DFT results

5-layer stack of BN in Ab Bc Ab Ba Cb stacking, bottom-up stacking notation, uppercase anions; rev-vdW-DF2 (remark: not checked against measurements; this method probably binds layers somewhat too strongly); E$_b$ per interface: 21.27 meV/Å^2
a bilayer of ZrSSe (Se-Zr-S from the bottom) on GaSe sliding from AbbA BaC to AbbA CbA stacking, sites lettered from the bottom, anions in capitals, strained to a common lattice; optB86b-vdW (remark: not checked against measurements; sensitive to the choice of valence shells); interlayer binding energy (in AbbA CbA stacking): 21.05 meV/Å²; barrier to slide out of AbbA CbA stacking: 25.60 meV per unit cell; sliding barrier per area (out of AbbA CbA stacking): 2.112 meV/Å²; energy barrier for sliding out of AbbA BaC stacking: 6.97 meV per unit cell; peak interlayer shear stress (out of AbbA CbA stacking): 433 MPa
6-layer WS$_2$ with the layer registry AbA/BcB/AbA/CaC/BcB/CaC, bottom-up stacking notation, uppercase anions; optB86b-vdW (remark: not checked against measurements; this method probably binds layers somewhat too strongly); E$_b$ per interface: 25.14 meV/Å^2
5-layer MoS$_2$ (AbA/BaB/CbC/BcB/CbC stacking), bottom-up stacking notation, uppercase anions; rev-vdW-DF2 (remark: not checked against measurements; this method probably binds layers somewhat too strongly); E$_b$ per interface: 22.74 meV/Å^2